Calculated properties

Formula & Space group & Functional & Energy of formation [eV per atom] \\
\hline
Ag$_2$AlGaSe$_4$ & I-4 & DFT (PBEsol) & -0.5 \\
Ba$_2$TiSnO$_6$ & Fm-3m & DFT (PBEsol) & -2.8 \\